First-principles data

Within HSE06, I substituting for Br in RbKPdBr4 (Pmmm) (1 in 16) is found to have a ΔE_sub of 0.41 eV. Within LDA, a (110)-oriented GaCu2AgS4 surface (#31) (thickness t = 9.7 Å) (remark: doubtful: it includes the strain energy of another functional's geometry) is found to have a γ_surf of 0.55 J m-2. Mn2Ti3Zr (#123) was studied in HSE06, where its bulk modulus B equals 142 GPa. Mn2PbCl6 (#162) was studied in PET-OMat-S (machine-learned potential), where its Hill-averaged shear modulus GH equals 12.56 GPa, its E_VRH equals 33.58 GPa, its elastic stiffness coefficient c11 equals 54.98 GPa, its elastic stiffness coefficient c12 equals 28.56 GPa, its elastic stiffness coefficient c13 equals 25.82 GPa and its elastic stiffness coefficient c33 equals 41.86 GPa. The V_Br⁰ defect in Sr2TeBr2 (#164) (30-atom supercell) was studied in B3PW91, where its calculated widest band gap in the vicinity of the Fermi level equals 2.469 eV, its calculated highest occupied to lowest unoccupied eigenvalue gap equals 1.490 eV, its net spin magnetic moment per cell equals 1 μB and its largest local spin magnetic moment μ_spin equals 0.037 μB. Within r2SCAN, SrPbHf2O6 (Cm) is found to have an electron effective mass of 0.63 m_0. Within MACE-MPA-0 (machine-learned potential), Ti substituting for Nb in NbW3 (P42/mmc) (1 in 8) is found to have a ΔE_sub of -0.22 eV. Cs2ZnP2Se6 (P-1) was studied in RS-DDH, where its calculated widest band gap in the vicinity of the Fermi level equals 3.141 eV and its calculated highest occupied to lowest unoccupied eigenvalue gap equals 3.141 eV.